Calculated properties

When Si on N's site in wurtzite GaN (P63mc) (charge 0, spin 1/2, about C1 symmetry, nucleus: Ga with 3 N at 1.95 Å and 1 Si at 2.22 Å, 2.22 Å from the atom with the most spin) is calculated with r2SCAN on HSE06 geometries, the quadrupole coupling eQVzz/h of ⁶⁹Ga is -17.8 MHz and the net spin on the atom (in its Voronoi cell) is -0.001 electrons.
When W on Ga's site in β-Ga2O3 (C2/m) (charge +2, spin 1/2, on the Ga site with 6 O at a mean 2.00 Å, about Cs symmetry, nucleus: Ga with 4 O at 1.82 to 1.89 Å, 3.38 Å from the atom with the most spin, mean of 2 alike) is calculated with r2SCAN on HSE06 geometries, the quadrupole coupling eQVzz/h of ⁶⁹Ga is 24.4 MHz and the net spin on the atom (in its Voronoi cell) is 0.008 electrons.
When a gallium vacancy in InGaZnO$_{4}$ (P2/m, No. 10) (Ga and Zn ordered in rows, charge -2, spin 1/2, about Cs symmetry, nucleus: Ga with 5 O at 1.82 to 2.18 Å, 3.92 Å from the atom with the most spin, mean of 2 alike) is calculated with DD-PBE0 on HSE06 geometries (remark: this charge is never the stable one; a lower, rearranged state exists; the state is in doubt), the quadrupole coupling eQVzz/h of ⁶⁹Ga is -15.9 MHz and the net spin on the atom (in its Voronoi cell) is 0.001 electrons.